formula; case; method; remark; 0 K thermochemical threshold energy [eV]
gas-phase electron-impact dissociative ionization Ti(O)H₂ + e⁻ → TiH₂⁺ (rearranged) + O + 2e⁻; -; B2GP-PLYP-D3(BJ)//ωB97X-D3(BJ); not checked against measurements; 14.04
gas-phase ion-pair formation e⁻ + BCl3(NCMe) → BCl2(NCMe)⁺ + Cl⁻ + e⁻; NCMe: acetonitrile; PBE0-D3(BJ)//ωB97X-D3(BJ); not checked against measurements; 6.46
gas-phase dissociative electron attachment e⁻ + SiEt(NMe2)3 → SiEt(NMe2)2 + NMe2⁻; -; PBE0-D3(BJ)//ωB97X-D3(BJ); not checked against measurements; 3.53
gas-phase dissociative electron attachment e⁻ + AlMe(SH) → Al(SH) + CH3⁻; -; r²SCAN-D4//ωB97X-D3(BJ); not checked against measurements; 1.98
gas-phase EI fragmentation pathway GaCl(AsH₃) + e⁻ → [GaCl]⁺ + AsH₃ + 2e⁻; -; B2GP-PLYP-D3(BJ)//ωB97X-D3(BJ); not checked against measurements; 10.00
gas-phase dissociative electron attachment e⁻ + WCp(CO)2(NO) → WCp(CO)2⁻ + NO; -; ωB97M-V//ωB97X-D3(BJ); "not checked against measurements; a ground state's spin is unsure"; 2.28
loss of Cl⁻ from ZrCl₃(O₂CH) on gas-phase electron attachment to leave neutral ZrCl₂(O₂CH); -; r²SCAN-D4//ωB97X-D3(BJ); not checked against measurements; 1.20
the gas-phase dissociative electron attachment e⁻ + Ti(OEt)3 → Ti(OEt)2 + OEt⁻; -; r²SCAN-D4//ωB97X-D3(BJ); not checked against measurements; 3.05
gas-phase ion-pair formation e⁻ + HfCpF2 → HfF2⁺ + Cp⁻ + e⁻; -; ωB97M-V//ωB97X-D3(BJ); not checked against measurements; 10.24
fragmentation of gaseous Si₂H₅Cl into SiH₂Cl and SiH₃⁻ upon electron capture; parent molecule: chlorodisilane; B2GP-PLYP-D3(BJ)//ωB97X-D3(BJ); not checked against measurements; 1.96
Cl-loss channel forming Cu(PF₃)⁻ in DEA to gaseous CuCl(PF₃); -; PBE0-D3(BJ)//ωB97X-D3(BJ); not checked against measurements; 3.54
gas-phase dissociative electron attachment e⁻ + ScMe2(OH) → ScMe2 + OH⁻; -; CCSD(T)//ωB97X-D3(BJ); not checked against measurements; 3.96
ionizing collision of an electron with a free InHF₂ molecule producing InF₂ + H⁺ + 2e; -; B2GP-PLYP-D3(BJ)//ωB97X-D3(BJ); not checked against measurements; 16.40
the gas-phase dissociative ionization e⁻ + Mn(allyl) → Mn⁺ + allyl + 2 e⁻; -; ωB97M-V//ωB97X-D3(BJ); not checked against measurements; 8.43
gas-phase dissociative ionization e⁻ + SiI(OMe)2 → SiI(OMe) + OCH3⁺ (rearranged) + 2 e⁻; -; B2GP-PLYP-D3(BJ)//ωB97X-D3(BJ); not checked against measurements; 10.15
gas-phase DEA channel Ca(O₂CH)₂ + e⁻ → Ca(O₂CH)⁻ + O₂CH; -; B2GP-PLYP-D3(BJ)//ωB97X-D3(BJ); not checked against measurements; 5.13